* orthorhombic Zn<sub>2</sub>SiO<sub>4</sub> (zinc silicate) (space group Pbam), (010) facet, d<sub>slab</sub> = 9.4 Å: DFT-r2SCAN E<sub>vac</sub> − E<sub>VBM</sub> 5.79 eV
* CdHgS2 (space group Pmn21), (100) surface, 6.2 Å film: HSE06@PBE E<sub>vac</sub> − E<sub>VBM</sub> 6.55 eV
* rhombohedral copper iridium osmium oxide (Cu<sub>2</sub>IrOsO<sub>6</sub>) (space group R-3): SevenNet-0 (machine-learned potential) arithmetic mean of the Voigt and Reuss shear moduli 32.91 GPa, polycrystalline Young's modulus (Hill) 93.87 GPa, max. Γ phonon freq. (computed cell) 566.7 cm⁻¹, energy relative to the composition-weighted average of CuOsO<sub>3</sub> and CuIrO<sub>3</sub> in their R-3c forms -21.12 meV atom⁻¹
* Heusler LiAg2Sn (space group Fm-3m): optB86b-vdW electronic density of states near the Fermi level (within about 0.2 eV) 0.226 states/eV per atom, average v<sub>F</sub> 12.23 10⁵ m/s
* (11-20) CuPt-ordered In<sub>0.5</sub>Ga<sub>0.5</sub>Sb surface, d<sub>slab</sub> = 9.1 Å: DFT-r2SCAN calculated electronic band gap 0.84 eV; vs lab value: bulk In0.5Ga0.5Sb (alloy, F-43m): band gap 0.34 eV
* orthorhombic titanium tantalum germanide (TiTaGe<sub>2</sub>) (space group Amm2): PET-OMat-S (machine-learned potential) (remark: doubtful) average volume per atom 16.7 Å^3/atom
* MgCd5O6 (space group C2): SevenNet-0+D3(BJ) (machine-learned potential) E<sub>f</sub> -1.31 eV per atom
* monoclinic GeSi<sub>2</sub>O<sub>6</sub> (space group C2): HSE06@PBE calculated largest gap near E<sub>F</sub> 6.807 eV, calculated E<sub>LUMO</sub> − E<sub>HOMO</sub> 6.807 eV